compound, symmetry, functional, Debye temperature Θ_D from the average sound velocity [K]
Co3Ni5Ge5Si3, Pm, SevenNet-0 (machine-learned potential), 322.8
Cd2SeS, P4/mmm, MACE-MPA-0 (machine-learned potential), 255.1